Calculated properties

formula, space group, system, theory, result, experiment
Ge3C, P3m1, "Sb substituting for Ge (next to 4 Ge), 1 in 27", PBEsol, lattice constant a 3.611 Å; lattice constant c 6.165 Å; mean distance from the doped site to its 4 nearest neighbours 2.545 Å; change in volume per atom 1.919 %, -
NiAs-type chromium monotelluride, -, -, LDA (VWN), density of states within about 0.4 eV of the Fermi level 0.618 states/eV per atom; spin polarisation near the Fermi level 48.89 %; largest spin moment on one atom 3.636 μB, "ordered moment 2.45 μB (NiAs type, for Cr)"
BiLi₇O₆, R3, "point defect N_{O} (5-fold site), substitution level 1/12", PBE, net spin moment of the cell 1 μB; largest spin moment on one atom 0.843 μB, -
α-lead monoxide, P4/nmm, "point defect Al_{Pb}, substitution level 1/16", rev-vdW-DF2, substitution energy -1.94 eV, -